harmonic transition-state theory on rev-vdW-DF2 run on the reaction Ru(tmm)* → Ru* + tmm* on Ru(0001), tmm: trimethylenemethane (remark: this method missed its lab check on barriers) finished: log10 of the forward rate constant in s⁻¹ at 200 °C = 6.6, log10 of the forward rate constant in s⁻¹ at 300 °C = 7.6, log10 of the forward rate constant in s⁻¹ at 400 °C = 8.4, log₁₀(k_−1/s⁻¹), reverse step, per site with θ = 1 for each reacting adsorbate, T = 300 °C = 5.6
harmonic transition-state theory on RPBE//rev-vdW-DF2 run on surface reaction CH2CHC_ads → CHCHC_ads + H_ads on single-crystal Mo(110) finished: log10 of the forward rate constant in s⁻¹ at 200 °C = 9.8, log10 of the forward rate constant in s⁻¹ at 300 °C = 10.4, log10 of the forward rate constant in s⁻¹ at 400 °C = 10.9, log₁₀(k_−1/s⁻¹), reverse step, per site with θ = 1 for each reacting adsorbate, T = 300 °C = 5.8